{"formula": "monoclinic Ti2ZrMoSe8", "sg": "No. 12", "case": "isolated sheet, 1 ML", "xc": "rVV10", "cleavage energy [J/m2]": 0.45}
{"formula": "NbMoS2Se2", "sg": "Cm", "case": "sheet, 1 layer", "xc": "rVV10", "cleavage energy [J/m2]": 0.51}
{"formula": "triclinic ZrS2IBr", "sg": "No. 2", "case": "isolated sheet, 1 ML", "xc": "r2SCAN+D3(BJ)", "cleavage energy [J/m2]": 0.22}
{"formula": "monoclinic WV3Se8", "sg": "No. 8", "case": "isolated sheet, 1 ML", "xc": "rVV10", "cleavage energy [J/m2]": 0.47}
{"formula": "InS", "sg": "R-3m", "case": "sheet, 2 layers", "xc": "HSE06+D3", "cleavage energy [J/m2]": 0.20}
{"formula": "Hf3Se4Te2", "sg": "C2/m", "case": "sheet, 2 layers", "xc": "r2SCAN+D3(BJ)", "cleavage energy [J/m2]": 0.34}
{"formula": "rhombohedral HfBiTe", "sg": "No. 166", "case": "isolated sheet, 1 ML", "xc": "r2SCAN+D3(BJ)", "cleavage energy [J/m2]": 0.42}
{"formula": "orthorhombic BaSeS", "sg": "No. 63", "case": "isolated sheet, number of layers: 2", "xc": "rev-vdW-DF2", "cleavage energy [J/m2]": 0.42}
{"formula": "trigonal InGaSTe", "sg": "No. 164", "case": "isolated sheet, number of layers: 2", "xc": "MACE-MPA-0+D3(BJ) (machine-learned potential)", "cleavage energy [J/m2]": 0.43}
{"formula": "monoclinic ScSbSe2Te", "sg": "No. 8", "case": "isolated sheet, 1 ML", "xc": "r2SCAN+D3(BJ)", "cleavage energy [J/m2]": 0.32}
{"formula": "monoclinic Mo5S6Se4", "sg": "No. 8", "case": "isolated sheet, number of layers: 2", "xc": "r2SCAN+D3(BJ)", "cleavage energy [J/m2]": 0.46}
{"formula": "Nb3S4", "sg": "P-3m1", "case": "sheet, 1 layer", "xc": "rVV10", "cleavage energy [J/m2]": 0.49}